## Al2VO4 (P4122), (110) surface plane
r2SCAN meta-GGA results
surface formation energy: 1.67 J m⁻²

## MnTh2N4 (I4/mmm), (101) surface plane
GGA-PBEsol results
surface formation energy: 1.67 J m⁻²

## Mn4PdPt3 (I4/mmm), (101) surface plane
r2SCAN meta-GGA results
surface formation energy: 1.71 J m⁻²

## Sb2B9N9 (P321), (11-22) surface plane
r2SCAN+rVV10 results
remark: may be polar
surface formation energy: 2.12 J m⁻²

## A15 Nb3Si (Pm-3n), (110) surface plane
r2SCAN meta-GGA results
surface formation energy: 2.18 J m⁻²

## chalcopyrite ZnGeSb2 (I-42d), (112) surface plane
r2SCAN+D4 results
remark: may be polar
surface formation energy: 0.69 J m⁻²

## Hf2TeSe (P-6m2), (11-20) surface
r2SCAN meta-GGA results
surface formation energy: 1.27 J m⁻²

## MgFe2Ir4Al (P4mm), (104) surface plane
r2SCAN meta-GGA results
surface formation energy: 2.47 J m⁻²

## Fe2NiCu (P4/mmm), (001) surface plane
r2SCAN meta-GGA results
surface formation energy: 2.34 J m⁻²

## chalcopyrite zinc tin diarsenide, (211) surface plane
r2SCAN+rVV10 results
surface formation energy: 0.83 J m⁻²

## rhombohedral perovskite lanthanum aluminum oxide, (01-18) surface plane
r2SCAN meta-GGA results
surface formation energy: 1.59 J m⁻²

## MnFe2 (I4/mmm), (101) surface plane
r2SCAN meta-GGA results
surface formation energy: 2.20 J m⁻²

## CrIr2MoO10 (P1), (100) surface
r2SCAN meta-GGA results
surface formation energy: 0.90 J m⁻²

## Li5BO4 (Pbca), (100) surface plane
r2SCAN meta-GGA results
surface formation energy: 1.03 J m⁻²

## Mn2FeRu (P4/mmm), (221) surface plane
r2SCAN meta-GGA results
surface formation energy: 2.25 J m⁻²

## Pm3TlC (Pm-3m), (111) surface plane
r2SCAN+rVV10 results
remark: perhaps lowered by a distortion
surface formation energy: 1.32 J m⁻²

## Zr3N (Pnma), (100) surface plane
r2SCAN meta-GGA results
surface formation energy: 2.16 J m⁻²

## CaBe5P4 (P21/c), (12-2) surface
r2SCAN meta-GGA results
surface formation energy: 0.51 J m⁻²

## MgSnSb2 (I-42d), (110) surface
r2SCAN+rVV10 results
surface formation energy: 0.61 J m⁻²

## D019 Fe3Sn (P63/mmc), (0001) surface plane
r2SCAN meta-GGA results
surface formation energy: 1.50 J m⁻²

## SrCaScRuO6 (P21), (001) surface plane
r2SCAN meta-GGA results
remark: may be polar
surface formation energy: 1.30 J m⁻²

## quaternary Heusler MnFeCoGe, (331) surface plane
r2SCAN meta-GGA results
surface formation energy: 1.93 J m⁻²

## Ag2HgGeTe4 (I-4), (101) surface
r2SCAN+D4 results
surface formation energy: 0.32 J m⁻²

## FrK2As (Fm-3m), (111) surface plane
r2SCAN meta-GGA results
surface formation energy: 0.18 J m⁻²